First-principles data

| Crystal | Symmetry | Case | Theory | Result |
|---|---|---|---|---|
| AsIn3P2 | Cc | C-for-P substitution, Wyckoff 4a (0.38, 0.42, 0.13), at the chemical potential limit that most favors the defect | r²SCAN+rVV10 with HSE06 band edges | ΔE_f(q = 0) with the Fermi energy at the VBM 2.87 eV; ΔE_f(q = -1) with the Fermi energy at the VBM 2.89 eV |
| Al3Cs2F12Li | R-3m | F vacancy defect, 18h position, fractional coordinates 0.14, 0.86, 0.93, optimal growth conditions for forming this defect | r²SCAN with HSE06 band edges | defect formation energy with E_F halfway between the VBM and CBM -0.88 eV |